## octamethylcyclotetrasiloxane adsorbed on α-cristobalite SiO2(101) with 4.9 single silanols per nm², non-dissociative adsorption, θ = 0.61 nm⁻²
r2SCAN+rVV10 results
surface deformation energy: 0.17 eV
distortion energy of the adsorbate, E_dist,ads: 0.17 eV
E_int between the deformed adsorbate and surface: -1.42 eV
ΔEc,nl on adsorption (nonlocal dispersion term): -0.63 eV

## Mo(C6H6)2 on the Si(100)-(2×1):Cl surface, one Cl on every dimer atom, non-dissociative adsorption, θ = 0.85 nm⁻²
r2SCAN+rVV10 results
remark: the gap nearly closes, so it's sensitive to the cell and method
surface deformation energy: 0.04 eV
distortion energy of the adsorbate, E_dist,ads: 0.00 eV
E_int between the deformed adsorbate and surface: -0.95 eV
ΔEc,nl on adsorption (nonlocal dispersion term): -0.43 eV

## adsorbed SiH2 on bare W(110), non-dissociative adsorption, θ = 0.88 nm⁻²
r2SCAN+rVV10 results
remark: at best metastable, as a reacted form is lower in r2SCAN+rVV10
surface deformation energy: 0.14 eV
distortion energy of the adsorbate, E_dist,ads: 0.26 eV
E_int between the deformed adsorbate and surface: -5.49 eV
ΔEc,nl on adsorption (nonlocal dispersion term): -0.24 eV
adsorption-induced change in zero-point energy: 0.11 eV
highest harmonic vibrational frequency of the adsorbate: 2192 cm-1

## RuCp2 adsorbed on amorphous Al2O3 with 7.2 F per nm², non-dissociative adsorption, θ = 0.90 nm⁻²
r2SCAN+rVV10 results
remark: one small patch, and a learned potential made the glass; the surface is metastable, as it has a lower form
surface deformation energy: 0.33 eV
distortion energy of the adsorbate, E_dist,ads: 0.06 eV
E_int between the deformed adsorbate and surface: -1.39 eV
ΔEc,nl on adsorption (nonlocal dispersion term): -0.39 eV

## adsorbed H2Se on bare Co(0001), non-dissociative adsorption, θ = 1.19 nm⁻²
r2SCAN+rVV10 results
remark: a lower site may have been missed; at best metastable, as a reacted form is lower in r2SCAN+rVV10
surface deformation energy: 0.10 eV
distortion energy of the adsorbate, E_dist,ads: 0.02 eV
E_int between the deformed adsorbate and surface: -0.85 eV
ΔEc,nl on adsorption (nonlocal dispersion term): -0.26 eV
adsorption-induced change in zero-point energy: 0.03 eV
highest harmonic vibrational frequency of the adsorbate: 2174 cm-1

## H2S on the diamond (100) (2×1) reconstructed surface with each dimer atom capped by one H, non-dissociative adsorption, θ = 0.99 nm⁻²
r2SCAN+rVV10 results
surface deformation energy: 0.00 eV
distortion energy of the adsorbate, E_dist,ads: 0.00 eV
E_int between the deformed adsorbate and surface: -0.16 eV
ΔEc,nl on adsorption (nonlocal dispersion term): -0.11 eV
adsorption-induced change in zero-point energy: 0.02 eV
highest harmonic vibrational frequency of the adsorbate: 2702 cm-1

## Si2Cl6/freestanding 1L-MoS2 with V_S in the top S plane at a concentration of 1 per 16 sites of that plane, non-dissociative adsorption, θ = 0.72 nm⁻²
r2SCAN+rVV10 results
surface deformation energy: 0.00 eV
distortion energy of the adsorbate, E_dist,ads: 0.03 eV
E_int between the deformed adsorbate and surface: -0.57 eV
ΔEc,nl on adsorption (nonlocal dispersion term): -0.45 eV

## ethyl thiol on an unpassivated aluminum (111) surface, non-dissociative adsorption, θ = 0.91 nm⁻²
r2SCAN+rVV10 results
surface deformation energy: 0.04 eV
distortion energy of the adsorbate, E_dist,ads: 0.03 eV
E_int between the deformed adsorbate and surface: -0.63 eV
ΔEc,nl on adsorption (nonlocal dispersion term): -0.24 eV

## SiMe2(NMe2)2 adsorbed on hydroxylated hexagonal La2O3(0001), with 10.0 OH per nm², non-dissociative adsorption, θ = 0.83 nm⁻²
r2SCAN+rVV10 results
remark: one of several forms of this termination; the surface is metastable, as it has a lower form
surface deformation energy: 0.07 eV
distortion energy of the adsorbate, E_dist,ads: 0.15 eV
E_int between the deformed adsorbate and surface: -1.19 eV
ΔEc,nl on adsorption (nonlocal dispersion term): -0.57 eV

## ethyl thiol on an unpassivated copper (100) surface, non-dissociative adsorption, θ = 0.99 nm⁻²
r2SCAN+rVV10 results
surface deformation energy: 0.09 eV
distortion energy of the adsorbate, E_dist,ads: 0.02 eV
E_int between the deformed adsorbate and surface: -1.19 eV
ΔEc,nl on adsorption (nonlocal dispersion term): -0.34 eV

## PhSH adsorbed on amorphous Si2N2O with 1.7 NH2, 3.4 OH and 3.4 NH per nm², non-dissociative adsorption, θ = 0.85 nm⁻²
r2SCAN+rVV10 results
remark: one small patch, and a learned potential made the glass; the surface is metastable, as it has a lower form
surface deformation energy: 0.05 eV
distortion energy of the adsorbate, E_dist,ads: 0.01 eV
E_int between the deformed adsorbate and surface: -0.81 eV
ΔEc,nl on adsorption (nonlocal dispersion term): -0.40 eV

## SiMe3Cl adsorbed on Ru(0001), with a quarter layer of O in hcp hollows (2×2), coverage 0.99 per nm², intact
r2SCAN+rVV10 results
remark: at best metastable, as a reacted form is lower in r2SCAN+rVV10
surface deformation energy: 0.03 eV
distortion energy of the adsorbate, E_dist,ads: 0.09 eV
E_int between the deformed adsorbate and surface: -1.12 eV
ΔEc,nl on adsorption (nonlocal dispersion term): -0.49 eV